Calculated properties

Q: What does r²SCAN give for SnMn$_2$BaO$_6$ (P4/mmm, tetragonal) (pressurized to 6 GPa)?
A: The density of states within about 0.2 eV of the Fermi level is 0.210 states/eV per atom, the spin polarisation near the Fermi level is 92.53 % and the largest spin moment on one atom is 3.096 μB.

Task: estimate the LDA result for GaAl3P3As (R3m).
Answer: hole mass (harmonic mean over directions) 0.282 m_e

Q: What does GGA-PBEsol give for Mn$_2$ScLiO$_4$ (Pmmm, orthorhombic) (remark: doubtful: it includes the strain energy of another functional's geometry)?
A: The energy of formation is -2.1 eV/atom.

Task: estimate the LDA result for Ca2HgSb (Fm-3m).
Answer: lowest optical phonon at the zone centre (negative if imaginary) 87.18 cm⁻¹

Q: What does EAM (force field) give for NiPdPt$_2$Co$_2$ (C2/m, monoclinic) (+0.5% (001) biaxial strain)?
A: The energy relative to the unstrained cell is 0.514 meV/atom and the mean in-plane stress, positive in tension is 1.303 GPa.

Task: estimate the GGA-PBEsol result for TiHfSiGe (Pmm2) (on the lattice of TiTaSiGe).
Answer: mean distance to the nearest neighbour 2.574 Å and mean distance from the Hf site to its 12 nearest neighbours 2.842 Å

Q: What does GGA-PBEsol give for Zr$_3$CN (R3c, rhombohedral) (-1% (10-10) biaxial strain)?
A: The calculated band gap is 0.0 eV.

Task: estimate the GGA-PBEsol result for Al$_2$CoIr (P4/mmm, tetragonal) (uniaxially strained by +3.6% along [001], zero transverse strain).
Answer: mean distance to the nearest neighbour 2.529 Å, shortest distance from Co to its first shell of neighbours 2.503 Å and longest distance from Co to its first shell of neighbours 2.503 Å

Q: What does rev-vdW-DF2 give for Ti$_2$SSe$_3$ (P3m1, trigonal)?
A: The volume is 21 Å³/atom.

Task: estimate the GGA-PBE result for Ir$_2$Rh (P-3m1, trigonal) (using the RhCo$_2$ cell parameters).
Answer: density of states within about 0.2 eV of the Fermi level 0.802 states/eV per atom and mean Fermi velocity 7.394 10⁵ m/s

Q: What does r²SCAN give for Si$_2$GeO$_6$ (C222, orthorhombic) (-2% (010) biaxial strain)?
A: The energy relative to the unstrained cell is 7.128 meV/atom and the mean in-plane stress, positive in tension is -3.775 GPa.

Task: estimate the GGA-PBEsol result for T′-La2CuO4 (I4/mmm) (+1.5% uniaxial strain along [100], other dimensions held) (remark: doubtful).
Answer: density of states within about 0.2 eV of the Fermi level 0.141 states/eV per atom

Q: What does HSE06@PBE give for Zn$_5$CdS$_5$Se (P3m1, trigonal) (+1% (11-20) biaxial strain)?
A: The calculated band gap is 2.1 eV.

Q: What does r2SCAN+D4 give for HgCdBr$_2$I$_2$ (Pmm2, orthorhombic)?
A: The calculated smallest direct gap is 1.862 eV.

Task: estimate the WC result for CrLaGe$_2$ (Cmcm, orthorhombic) (shear strain of +3.38% between the [100] and [001] directions).
Answer: density of states within about 0.2 eV of the Fermi level 0.585 states/eV per atom, spin polarisation near the Fermi level -12.07 % and largest spin moment on one atom 3.283 μB

Task: estimate the GGA-PBE result for Mn2GaAl2Ge (P4mm) (+1.6% biaxial strain in the (001) plane, other dimensions held).
Answer: net moment 0.6 μB/atom